Computed values

Q: What does r2SCAN+rVV10 give for an O atom (bonded to C, and to Ge of the surface) of intact adsorbed HCOOH on bare Ge(100), with buckled dimers (p(2×2)) (coverage 0.78 per nm²)?
A: The d(O–C) is 1.23 Å, the O–Ge bond length to the surface is 2.09 Å and the vertical offset Δz from the highest non-H atom of the pre-adsorption surface is 1.2 Å.